Computed values

The etch reaction GaF3(s) + 3 HI(g) → GaI3(g) + 3 HF(g) of GaF3 (bulk) in R-3c was studied in RPBE//r2SCAN+rVV10 (remark: only r2SCAN+rVV10 has a lab check's verdict), where its overall reaction energy per atom removed equals -0.55 eV.
The etch reaction CaF2(s) + HBr(g) → CaFBr(g) + HF(g) of bulk CaF2 in Fm-3m was studied in ωB97M-V//r2SCAN+rVV10 (remark: only r2SCAN+rVV10 has a lab check's verdict), where its overall reaction energy per atom removed equals 4.17 eV.
Within ωB97M-V//r2SCAN+rVV10, the reaction La* + 3 Cl* + 2 Hhfac(g) → La vacancy + LaCl(hfac)2(g) + 2 HCl(g) at a top La atom (originally bonded to 8 Cl) on (10-10) LaCl3 surface (1.96 nm² cell) (remark: r2SCAN+rVV10 missed its lab check on which materials etch) is found to have an overall reaction energy per atom removed of 4.26 eV.
The reaction Zr* + 4 F* + HNMe2(g) → Zr vacancy + ZrF3(NMe2)(g) + HF(g) at a top Zr atom (originally bonded to 6 F) on (100) face of β-ZrF4 (1.54 nm² cell) was studied in r2SCAN+rVV10 (remark: this method missed its lab check on which materials etch), where its overall reaction energy per atom removed equals 4.58 eV.
Within rev-vdW-DF2//r2SCAN+rVV10, the reaction Hf* + 4 F* + 2 NH3(g) → HfF4(NH3)2(g) at the added Hf atom (originally bonded to 6 F) on HfF4(100) with one added HfF4 unit (1.52 nm² cell) (remark: not checked against measurements) is found to have an overall reaction energy per atom removed of -0.39 eV.
Within RPBE//r2SCAN+rVV10, the reaction La* + 3 F* + H2(g) → La vacancy + LaHF2(g) + HF(g) at a top La atom (originally bonded to 9 F) on (0001) LaF3 surface (1.33 nm² cell) (remark: r2SCAN+rVV10 missed its lab check on which materials etch) is found to have an overall reaction energy per atom removed of 5.44 eV.
Within ωB97M-V//r2SCAN+rVV10, the reaction Zn* + 2 F* + 2 SiBr4(g) → Zn vacancy + ZnBr2(g) + 2 SiFBr3(g) at a top Zn atom (originally bonded to 4 F and 1 O) on fluorinated (10-10) facet of wurtzite-phase ZnO carrying 11.9 F per square nanometre (1.34 nm² cell) (remark: r2SCAN+rVV10 missed its lab check on which materials etch; the surface is metastable, as it has a lower form) is found to have an overall reaction energy per atom removed of -0.10 eV.
Within ωB97M-V//r2SCAN+rVV10, the reaction Pb* + 2 F* + Hacac(g) → Pb vacancy + PbF(acac)(g) + HF(g) at a top Pb atom (originally bonded to 7 F) on (111) face of β-PbF2 (1.35 nm² cell) (remark: r2SCAN+rVV10 missed its lab check on which materials etch; the vacancy's form may be peculiar to r2SCAN+rVV10) is found to have an overall reaction energy per atom removed of 2.47 eV.
The reaction Hf* + 4 F* + CH4(g) → Hf vacancy + HfF3(CH3)(g) + HF(g) at a top Hf atom (originally bonded to 6 F) on amorphous-phase HfF4 (1.39 nm² cell) was studied in RPBE//r2SCAN+rVV10 (remark: r2SCAN+rVV10 missed its lab check on which materials etch; one site of one small amorphous model), where its overall reaction energy per atom removed equals 2.91 eV.
The reaction Al* + 3 F* + C2H6(g) → Al vacancy + AlF2(C2H5)(g) + HF(g) at a top Al atom (originally bonded to 5 F) on amorphous-phase AlF3 (1.39 nm² cell) was studied in r2SCAN+rVV10 (remark: this method missed its lab check on which materials etch; one site of one small amorphous model), where its overall reaction energy per atom removed equals 6.26 eV.
Within ωB97M-V//r2SCAN+rVV10, the reaction Al* + 3 F* + Al(CH3)3(g) → Al vacancy + AlF2(CH3)(g) + AlF(CH3)2(g) at a top Al atom (originally bonded to 3 O and 3 F) on surface-fluorinated α-Al2O3(0001), 15.3 F nm⁻² (1.37 nm² cell) (remark: r2SCAN+rVV10 missed its lab check on which materials etch) is found to have an overall reaction energy per atom removed of 4.25 eV.
The reaction Sn* + 4 F* + 2 SiCl4(g) → Sn vacancy + SnF2Cl2(g) + 2 SiFCl3(g) at a top Sn atom (originally bonded to 6 F) on (001) SnF4 surface (1.65 nm² cell) was studied in HSE06-D3(BJ)//r2SCAN+rVV10 (remark: r2SCAN+rVV10 missed its lab check on which materials etch), where its overall reaction energy per atom removed equals 2.21 eV.
The reaction Ni* + 2 Cl* + Htfac(g) → Ni vacancy + NiCl(tfac)(g) + HCl(g) (tfac = trifluoroacetylacetonate) at a top Ni atom (originally bonded to 5 Cl) on (10-14) NiCl2 surface (1.44 nm² cell) was studied in ωB97M-V//r2SCAN+rVV10 (remark: r2SCAN+rVV10 missed its lab check on which materials etch), where its overall reaction energy per atom removed equals 3.17 eV.
The reaction Hf* + 4 F* + 2 HBr(g) → Hf vacancy + HfF2Br2(g) + 2 HF(g) at a top Hf atom (originally bonded to 5 F and 1 O) on amorphous HfO2 surface with an F coverage of 6.7 nm⁻² (1.19 nm² cell) was studied in RPBE//r2SCAN+rVV10 (remark: r2SCAN+rVV10 missed its lab check on which materials etch; one patch of a glass that a learned potential made; the surface is metastable, as it has a lower form), where its overall reaction energy per atom removed equals 1.96 eV.
Within rev-vdW-DF2//r2SCAN+rVV10, the etch reaction CuCl2(s) + 2 Hdmae(g) → Cu(dmae)2(g) + 2 HCl(g) (dmae = 2-dimethylaminoethoxide) of CuCl2 (bulk) in C2/m (remark: only r2SCAN+rVV10 has a lab check's verdict) is found to have an overall reaction energy per atom removed of 1.72 eV.
The reaction Ti* + 4 F* + SiCl4(g) → Ti vacancy + TiF3Cl(g) + SiFCl3(g) at a top Ti atom (originally bonded to 4 O and 2 F) on fluorinated anatase TiO2(101), with 10.3 F per nm² (1.16 nm² cell) was studied in r2SCAN+rVV10 (remark: this method missed its lab check on which materials etch), where its overall reaction energy per atom removed equals 3.28 eV.
The reaction Co* + 2 Cl* + Hhfac(g) → Co vacancy + CoCl(hfac)(g) + HCl(g) at a top Co atom (originally bonded to 5 Cl) on CoCl2(10-14) (1.49 nm² cell) was studied in rev-vdW-DF2//r2SCAN+rVV10 (remark: r2SCAN+rVV10 missed its lab check on which materials etch), where its overall reaction energy per atom removed equals 1.82 eV.
The etch reaction InF3(s) + CH3OH(g) → InF2(OCH3)(g) + HF(g) of InF3 (bulk) in R-3c was studied in RPBE//r2SCAN+rVV10 (remark: only r2SCAN+rVV10 has a lab check's verdict), where its overall reaction energy per atom removed equals 2.26 eV.
The reaction Ni* + 2 F* + HCl(g) → Ni vacancy + NiFCl(g) + HF(g) at a top Ni atom (originally bonded to 5 F) on NiF2(110) (1.20 nm² cell) was studied in HSE06-D3(BJ)//r2SCAN+rVV10 (remark: r2SCAN+rVV10 missed its lab check on which materials etch), where its overall reaction energy per atom removed equals 4.57 eV.
Within r2SCAN+rVV10, the reaction Mg* + 2 Cl* + 2 C2H6(g) → Mg vacancy + Mg(C2H5)2(g) + 2 HCl(g) at a top Mg atom (originally bonded to 5 Cl) on MgCl2(10-14) (1.56 nm² cell) (remark: this method missed its lab check on which materials etch) is found to have an overall reaction energy per atom removed of 8.43 eV.
Within r2SCAN+rVV10, the etch reaction YF3(s) + HCl(g) → YF2Cl(g) + HF(g) of YF3 (bulk) in Pnma is found to have an overall reaction energy per atom removed of 4.81 eV.
The etch reaction FeCl2(s) + Hacac(g) → FeCl(acac)(g) + HCl(g) of FeCl2 (bulk) in C2/m was studied in rev-vdW-DF2//r2SCAN+rVV10 (remark: only r2SCAN+rVV10 has a lab check's verdict; its electronic state is in doubt), where its overall reaction energy per atom removed equals 1.60 eV.
The reaction Mg* + 2 F* + 2 SiCl4(g) → Mg vacancy + MgCl2(g) + 2 SiFCl3(g) at a top Mg atom (originally bonded to 5 F) on MgF2(110) (1.58 nm² cell) was studied in ωB97M-V//r2SCAN+rVV10 (remark: r2SCAN+rVV10 missed its lab check on which materials etch), where its overall reaction energy per atom removed equals 4.49 eV.
Within HSE06-D3(BJ)//r2SCAN+rVV10, the etch reaction ScF3(s) + 3 CH4(g) → Sc(CH3)3(g) + 3 HF(g) of ScF3 (bulk) in Pm-3m (remark: only r2SCAN+rVV10 has a lab check's verdict) is found to have an overall reaction energy per atom removed of 11.48 eV.